First-principles data

amorphous InGaZnO_x (In/Ga/Zn molar ratio 1/3/6), O atom (bonded to 1 In and 2 Ga; to 1 In, 2 Ga and 1 Zn without the defect; 3.49 Å from the defect) at an O vacancy (charge +2; the missing O was bonded to 1 Ga and 3 Zn; nearest metals Ga at 2.1 Å, Zn at 2.4 Å, Zn at 2.4 Å, Zn at 2.6 Å and Zn at 2.9 Å) | r²SCAN (remark: not checked against measurements; a learned potential made the glass; includes a lasting rearrangement of the glass; without the cell's charged background, about 0.2 eV higher per unit of positive charge; with the core hole its sign may differ) | initial-state oxygen 1s core-electron binding energy minus its mean value in the film without defects: -0.64 eV | initial-state contribution to the O 1s binding energy shift, referenced to the same atom with no defect present: -0.57 eV
amorphous InGaZnO_x (In/Ga/Zn molar ratio 1/4/1), O atom (bonded to 1 In and 3 Ga; 2.30 Å from the defect) at interstitial H (charge -1; as H on metal; nearest metals Ga at 1.6 Å, Ga at 1.7 Å, Ga at 2.9 Å, Ga at 3.1 Å and Ga at 3.2 Å) | r²SCAN (remark: not checked against measurements; a learned potential made the glass; usually not the lowest form at this charge; without the cell's charged background, about 0.2 eV higher per unit of positive charge; with the core hole its sign may differ) | initial-state oxygen 1s core-electron binding energy minus its mean value in the film without defects: -0.02 eV | initial-state contribution to the O 1s binding energy shift, referenced to the same atom with no defect present: -0.13 eV
amorphous InGaZnO4 (cooled at 270 K/ps), O atom (bonded to 2 In and 2 Zn; 3.20 Å from the defect) at interstitial H (charge +1; as a hydroxyl; nearest metals Ga at 2.4 Å, In at 2.6 Å, In at 2.8 Å, Zn at 2.9 Å and Ga at 3.1 Å) | r²SCAN (remark: not checked against measurements; a learned potential made the glass; without the cell's charged background, about 0.2 eV higher per unit of positive charge; with the core hole its sign may differ) | initial-state oxygen 1s core-electron binding energy minus its mean value in the film without defects: -0.10 eV | initial-state contribution to the O 1s binding energy shift, referenced to the same atom with no defect present: 0.08 eV
amorphous In-Ga-Zn oxide (In:Ga:Zn = 1:2:1), O atom (bonded to 3 In and 1 Ga; to 2 In and 1 Ga without the defect; 2.74 Å from the defect) at an O vacancy holding one H (charge -1; as H on metal; the missing O was bonded to 2 In and 1 Ga; nearest metals Ga at 1.6 Å, In at 1.9 Å, In at 2.3 Å, In at 3.2 Å and Zn at 3.3 Å) | r²SCAN (remark: not checked against measurements; a learned potential made the glass; metals trap two of the electrons, and in HSE06 such forms are almost never as stable as charge +1; without the cell's charged background, about 0.2 eV higher per unit of positive charge; with the core hole its sign may differ) | initial-state oxygen 1s core-electron binding energy minus its mean value in the film without defects: 0.35 eV | initial-state contribution to the O 1s binding energy shift, referenced to the same atom with no defect present: -0.05 eV
amorphous InGaZnO_x (In/Ga/Zn molar ratio 1/3/2), O atom (bonded to 2 Ga and 1 Zn; 3.54 Å from the defect) at interstitial H (charge -1; as a hydroxyl; nearest metals Ga at 2.4 Å, Zn at 2.5 Å, Zn at 2.5 Å, Zn at 2.7 Å and Ga at 2.7 Å) | r²SCAN (remark: not checked against measurements; a learned potential made the glass; metals trap two of the electrons, and in HSE06 such forms are almost never as stable as charge +1; includes a lasting rearrangement of the glass; without the cell's charged background, about 0.2 eV higher per unit of positive charge; with the core hole its sign may differ) | initial-state oxygen 1s core-electron binding energy minus its mean value in the film without defects: 0.13 eV | initial-state contribution to the O 1s binding energy shift, referenced to the same atom with no defect present: 0.25 eV
amorphous InGaZnO_x (In/Ga/Zn molar ratio 2/2/1), O atom (bonded to 3 In and 1 Ga; 2.78 Å from the defect) at interstitial H (charge -1; as H on metal; nearest metals In at 1.8 Å, In at 1.9 Å, Ga at 2.7 Å, Ga at 3.2 Å and In at 3.4 Å) | r²SCAN (remark: not checked against measurements; a learned potential made the glass; usually not the lowest form at this charge; without the cell's charged background, about 0.2 eV higher per unit of positive charge; with the core hole its sign may differ) | initial-state oxygen 1s core-electron binding energy minus its mean value in the film without defects: 0.16 eV | initial-state contribution to the O 1s binding energy shift, referenced to the same atom with no defect present: -0.26 eV
indium zinc oxide (amorphous, 5 In per 1 Zn), O atom (bonded to 4 In; to 3 In without the defect; 2.56 Å from the defect) at an O vacancy holding two H (charge 0; as two H on metals; the missing O was bonded to 3 In; nearest metals In at 2.0 Å, In at 2.1 Å, In at 2.3 Å, In at 2.8 Å and In at 3.3 Å) | r²SCAN (remark: not checked against measurements; a learned potential made the glass; with the core hole its sign may differ) | initial-state oxygen 1s core-electron binding energy minus its mean value in the film without defects: -0.14 eV | initial-state contribution to the O 1s binding energy shift, referenced to the same atom with no defect present: -0.15 eV
amorphous In-Ga oxide (In:Ga = 1:5), O atom (bonded to 1 In and 2 Ga; 4.00 Å from the defect) at interstitial H (charge -1; as H on metal; nearest metals Ga at 1.7 Å, In at 2.3 Å, Ga at 2.5 Å, In at 2.8 Å and In at 3.1 Å) | r²SCAN (remark: not checked against measurements; a learned potential made the glass; usually not the lowest form at this charge; without the cell's charged background, about 0.2 eV higher per unit of positive charge; with the core hole its sign may differ) | initial-state oxygen 1s core-electron binding energy minus its mean value in the film without defects: -1.02 eV | initial-state contribution to the O 1s binding energy shift, referenced to the same atom with no defect present: -0.13 eV
amorphous InGaZnO_x (In/Ga/Zn molar ratio 2/1/3), O atom (bonded to 2 In and 2 Zn; 2.98 Å from the defect) at an O vacancy (charge +2; the missing O was bonded to 2 In, 1 Ga and 1 Zn; nearest metals In at 2.4 Å, In at 2.5 Å, Zn at 2.6 Å, Ga at 2.8 Å and Zn at 2.9 Å) | r²SCAN (remark: not checked against measurements; a learned potential made the glass; without the cell's charged background, about 0.2 eV higher per unit of positive charge; with the core hole its sign may differ) | initial-state oxygen 1s core-electron binding energy minus its mean value in the film without defects: -0.09 eV | initial-state contribution to the O 1s binding energy shift, referenced to the same atom with no defect present: 0.26 eV
amorphous In-Ga-Zn oxide (In:Ga:Zn = 1:1:4), O atom (bonded to 1 In, 1 Ga and 1 Zn; to 2 Ga and 1 Zn without the defect; 2.05 Å from the defect) at an O vacancy holding one H (charge +1; as H on metal; the missing O was bonded to 1 In, 1 Ga and 1 Zn; nearest metals In at 1.8 Å, Zn at 2.5 Å, Ga at 2.6 Å, In at 3.2 Å and Zn at 3.4 Å) | r²SCAN (remark: not checked against measurements; a learned potential made the glass; without the cell's charged background, about 0.2 eV higher per unit of positive charge; with the core hole its sign may differ) | initial-state oxygen 1s core-electron binding energy minus its mean value in the film without defects: -0.28 eV | initial-state contribution to the O 1s binding energy shift, referenced to the same atom with no defect present: -0.13 eV
gallium zinc oxide (amorphous, 1 Ga per 2 Zn), O atom (bonded to 1 Ga and 2 Zn; 3.03 Å from the defect) at an O vacancy (charge 0; the missing O was bonded to 2 Ga and 2 Zn; nearest metals Ga at 1.6 Å, Ga at 1.7 Å, Zn at 2.6 Å, Zn at 2.8 Å and Zn at 3.3 Å) | r²SCAN (remark: not checked against measurements; a learned potential made the glass; includes a lasting rearrangement of the glass; with the core hole its sign may differ) | initial-state oxygen 1s core-electron binding energy minus its mean value in the film without defects: -0.80 eV | initial-state contribution to the O 1s binding energy shift, referenced to the same atom with no defect present: -0.31 eV
amorphous Ga2O3, O atom (bonded to 3 Ga; 1.57 Å from the defect) at interstitial H (charge +1; as a hydroxyl; nearest metals Ga at 2.4 Å, Ga at 2.5 Å, Ga at 2.6 Å, Ga at 2.6 Å and Ga at 2.7 Å) | r²SCAN (remark: not checked against measurements; a learned potential made the glass; without the cell's charged background, about 0.2 eV higher per unit of positive charge; with the core hole its sign may differ) | initial-state oxygen 1s core-electron binding energy minus its mean value in the film without defects: 0.30 eV | initial-state contribution to the O 1s binding energy shift, referenced to the same atom with no defect present: 0.46 eV
indium gallium oxide (amorphous, 1 In per 1 Ga), O atom (bonded to 2 In and 1 Ga; 2.68 Å from the defect) at interstitial H (charge -1; as a hydroxyl; nearest metals Ga at 2.4 Å, Ga at 2.5 Å, In at 2.7 Å, In at 2.7 Å and Ga at 2.7 Å) | r²SCAN (remark: not checked against measurements; a learned potential made the glass; metals trap two of the electrons, and in HSE06 such forms are almost never as stable as charge +1; includes a lasting rearrangement of the glass; without the cell's charged background, about 0.2 eV higher per unit of positive charge; with the core hole its sign may differ) | initial-state oxygen 1s core-electron binding energy minus its mean value in the film without defects: -0.46 eV | initial-state contribution to the O 1s binding energy shift, referenced to the same atom with no defect present: -0.30 eV
amorphous InGaZnO_x (In/Ga/Zn molar ratio 10/1/1), O atom (bonded to 4 In; 2.60 Å from the defect) at interstitial H (charge -1; as H on metal; nearest metals In at 1.8 Å, In at 1.8 Å, In at 3.2 Å, In at 3.3 Å and In at 3.5 Å) | r²SCAN (remark: not checked against measurements; a learned potential made the glass; usually not the lowest form at this charge; includes a lasting rearrangement of the glass; without the cell's charged background, about 0.2 eV higher per unit of positive charge; with the core hole its sign may differ) | initial-state oxygen 1s core-electron binding energy minus its mean value in the film without defects: -0.09 eV | initial-state contribution to the O 1s binding energy shift, referenced to the same atom with no defect present: -0.24 eV
indium zinc oxide (amorphous, 2 In per 1 Zn), O atom (bonded to 3 In and 1 Zn; to 2 In and 2 Zn without the defect; 3.01 Å from the defect) at interstitial H (charge -1; as a hydroxyl; nearest metals Zn at 2.3 Å, Zn at 2.5 Å, In at 2.7 Å, In at 2.9 Å and In at 2.9 Å) | r²SCAN (remark: not checked against measurements; a learned potential made the glass; it may ionize in a larger cell; metals trap two of the electrons, and in HSE06 such forms are almost never as stable as charge +1; includes a lasting rearrangement of the glass; without the cell's charged background, about 0.2 eV higher per unit of positive charge; with the core hole its sign may differ) | initial-state oxygen 1s core-electron binding energy minus its mean value in the film without defects: -0.05 eV | initial-state contribution to the O 1s binding energy shift, referenced to the same atom with no defect present: -0.30 eV
amorphous InGaZnO_x (In/Ga/Zn molar ratio 4/2/3), O atom (bonded to 2 Ga and 2 Zn; 2.71 Å from the defect) at an O vacancy holding one H (charge -1; as H on metal; the missing O was bonded to 2 In and 2 Zn; nearest metals In at 2.1 Å, Zn at 2.2 Å, Zn at 2.3 Å, In at 2.4 Å and In at 2.8 Å) | r²SCAN (remark: not checked against measurements; a learned potential made the glass; it may ionize in a larger cell; metals trap two of the electrons, and in HSE06 such forms are almost never as stable as charge +1; without the cell's charged background, about 0.2 eV higher per unit of positive charge; with the core hole its sign may differ) | initial-state oxygen 1s core-electron binding energy minus its mean value in the film without defects: 0.25 eV | initial-state contribution to the O 1s binding energy shift, referenced to the same atom with no defect present: 0.06 eV